Simulation summary

Calculations on the product complex (PC) for the ligand exchange W(CH3)F5(g) + Al(CH3)3(g) → W(CH3)2F4(g) + Al(CH3)2F(g) (singlet) with ωB97X-D3(BJ) yield an Al-F bond distance (bond that forms during the reaction) of 1.82 Å and a MBO(Al–F) for the bond formed during the reaction of 0.57.